{"compound": "Ta4As3P", "space_group": "C2", "method": "PBEsol", "transverse speed of sound in a polycrystal [km/s]": 3.012, "elastic Debye temperature [K]": 390.4}